DFT results

Bi<sub>2</sub>NiGd (No. 129) | DFT (r2SCAN) (remark: doubtful: it includes the strain energy of another functional's geometry) | formation energy: -0.5 eV per atom
MoZnN<sub>2</sub> (No. 164) | DFT (PBEsol) | formation energy: -0.1 eV per atom
Bi<sub>4</sub>TiZr<sub>3</sub> (No. 156) | vdW-DF3-opt1 | formation energy: -0.3 eV per atom
In<sub>2</sub>Ga<sub>5</sub>P<sub>4</sub>Sb<sub>3</sub> (No. 160) | DFT-LDA (remark: doubtful: it includes the strain energy of another functional's geometry) | formation energy: -0.1 eV per atom
Sn<sub>3</sub>Hg<sub>5</sub> (No. 123) | DFT (PBEsol) | formation energy: 0.0 eV per atom
Pd<sub>4</sub>GeSi (No. 123) | DFT-LDA (remark: doubtful: it includes the strain energy of another functional's geometry) | formation energy: -0.6 eV per atom
ScGaY<sub>4</sub>N<sub>6</sub> (No. 12) | PET-OMat-S (machine-learned potential) | formation energy: -1.4 eV per atom
Ti2Sn (P63/mmc) | DFT-LDA | formation energy: -0.4 eV per atom